DFT results

At the LAK level, Zr2V3Cr (R-3m) shows a density of states within about 0.2 eV of the Fermi level of 1.164 states/eV per atom.
According to rSCAN, the Ti-Nb-Mo-Al compound TiNbMo3Al3 (Pmm2) (applied [100]–[001] shear of +3%) has a density of states within about 0.2 eV of the Fermi level of 0.629 states/eV per atom.
At the MS0 level, the V-Cd compound VCd3 (Pm-3m) (using the NbCd3 cell parameters) shows a density of states within about 0.2 eV of the Fermi level of 0.579 states/eV per atom, a mean Fermi velocity of 5.010 10⁵ m/s, a spin polarisation near the Fermi level of -25.87 % and a largest spin moment on one atom of 2.001 μB.
At the LAK level, the La-Ag-Ga compound LaAg2Ga2 (I4/mmm) (using the LaAg2Si2 cell parameters) shows a density of states within about 0.2 eV of the Fermi level of 0.534 states/eV per atom.
According to HSE06, Au3Ni4In2 (C2/m) (+2% biaxial strain in the (001) plane, other dimensions held) has a density of states within about 0.2 eV of the Fermi level of 0.306 states/eV per atom, an energy relative to the unstrained cell of 12.65 meV/atom and a mean in-plane stress, positive in tension of 6.415 GPa.
At the HSE06+D3(BJ) level, 1T-platinum diselenide (P-3m1) (applied [1-100]–[11-20] shear of +3.38%) shows a density of states within about 0.2 eV of the Fermi level of 0.067 states/eV per atom.
According to GGA-PBEsol, the Co-Ga-Sn compound Co4Ga3Sn (P4/mmm) has a density of states within about 0.2 eV of the Fermi level of 0.655 states/eV per atom.
At the r²SCAN level, θ-Al2Cu (uniaxial strain ε = -1.5% along [100]) shows a density of states within about 0.2 eV of the Fermi level of 0.318 states/eV per atom, an energy relative to the unstrained cell of 1.381 meV/atom and a uniaxial stress, positive in tension of -2.279 GPa.
According to GGA-PBEsol, CoPt3GeSi3 (Pm) ((010) in-plane biaxial strain of -2.4%, no out-of-plane cell relaxation) has a density of states within about 0.2 eV of the Fermi level of 0.250 states/eV per atom, an energy relative to the unstrained cell of 23.64 meV/atom and a mean in-plane stress, positive in tension of -11.62 GPa.
According to v2-sregTM, In3GaBAs5 (R3m) has a density of states within about 0.2 eV of the Fermi level of 0.042 states/eV per atom.
At the HSE12s level, Cr2Pd3Pt5 (Pm) (no spin) shows a density of states within about 0.2 eV of the Fermi level of 0.663 states/eV per atom and an energy relative to the ferromagnetic start of 2826 meV per Cr atom.
According to MVS, HfNbCoSi2 (hafnium niobium cobalt silicide) (C2/m) (+3% (010) biaxial strain) has a density of states within about 0.2 eV of the Fermi level of 0.592 states/eV per atom.
At the WC level, the Nd-Cu-Sn compound NdCuSn3 (I4mm) (remark: not the ground state; doubtful) shows a density of states within about 0.2 eV of the Fermi level of 3.498 states/eV per atom and a spin polarisation near the Fermi level of 90.85 %.
According to HSE06, the Ti-Ni compound TiNi3 (Pmmn) (under an applied pressure of 15 GPa) (remark: doubtful: the average over energy may be far from the value at the Fermi level itself, and can even change the other way) has a density of states within about 0.2 eV of the Fermi level of 0.243 states/eV per atom.
According to GGA-PBEsol, ScMnRuGe2 (scandium manganese ruthenium germanide) (I-4m2) has a density of states within about 0.2 eV of the Fermi level of 0.382 states/eV per atom, a spin polarisation near the Fermi level of 25.18 % and a largest spin moment on one atom of 2.710 μB.
According to GGA-PBEsol, the Nb-Al-Ga compound Nb6AlGa (Pm-3) has a density of states within about 0.2 eV of the Fermi level of 1.437 states/eV per atom.
At the rev-vdW-DF2 level, the Ba-Pb compound BaPb5 (P6/mmm) shows a density of states within about 0.2 eV of the Fermi level of 0.491 states/eV per atom.
According to HSE06, HfRh2Al5 (Cm) has a density of states within about 0.2 eV of the Fermi level of 0.348 states/eV per atom.
At the HSE03 level, the Ti-Co compound Ti2Co (I4/mmm) (uniaxial strain ε = +1.2% along [110]) shows a density of states within about 0.2 eV of the Fermi level of 0.618 states/eV per atom, a spin polarisation near the Fermi level of 13.54 %, a largest spin moment on one atom of 1.670 μB, an energy relative to the unstrained cell of 1.351 meV/atom and a uniaxial stress, positive in tension of 2.383 GPa.
According to r²SCAN, the Co-Cu compound CoCu2 (I4/mmm) has a density of states within about 0.2 eV of the Fermi level of 0.666 states/eV per atom, a mean Fermi velocity of 3.953 10⁵ m/s, a spin polarisation near the Fermi level of -59.44 % and a largest spin moment on one atom of 1.862 μB.
At the LDA level, Mn2FeCoC4 (I-4) (-3.6% uniaxial strain along [001]) shows a density of states within about 0.2 eV of the Fermi level of 0.562 states/eV per atom, a spin polarisation near the Fermi level of -71.85 % and a largest spin moment on one atom of 0.537 μB.
At the r2SCAN+SOC level, La2InO2 (lanthanum indium oxide) (I4/mmm) ((001) in-plane biaxial strain of +1.6%, no out-of-plane cell relaxation) (remark: doubtful: the average over energy may be far from the value at the Fermi level itself, and can even change the other way) shows a density of states within about 0.2 eV of the Fermi level of 0.893 states/eV per atom.
According to GGA-PBEsol, the Ru-Al compound Ru5Al3 (Cmmm) (using the Ni5Al3 cell parameters) has a density of states within about 0.2 eV of the Fermi level of 1.038 states/eV per atom.
At the MVS level, Nb2TaSiGe5 (C2) shows a density of states within about 0.2 eV of the Fermi level of 0.335 states/eV per atom.